Calculated properties

* alpha-cristobalite SiO₂ (101) surface carrying 4.9 × 10¹⁴ single silanols/cm², band of the O-H stretch of hydrogen-bonded OH bonded to Hf and Si (one mode per cell) at the reacting site before the step O-HfCl3* + H → O-HfCl2* + HCl (earlier: HfCl4 binds at O-H and loses Cl as HCl), 1.6 nm² supercell: PBEsol (remark: not checked against measurements; rough, from few k-points) total in-plane IR intensity per cell (both components added) 840 km/mol